Calculated properties

r2SCAN meta-GGA gives TiSi<sub>2</sub> (Strukturbericht C54), (011) twin boundary, Ta on Ti site (most stable site, one solute atom per 1.13 nm², with a the shortest axis and c the longest) a minimum Ta-Si distance from the solute of 2.52 Å, a minimum Ta-Ti distance from the solute of 3.18 Å, a Bader partial charge of the Ta impurity atom of 0.87 e and a Voronoi volume of the Ta solute of 14.3 Å³.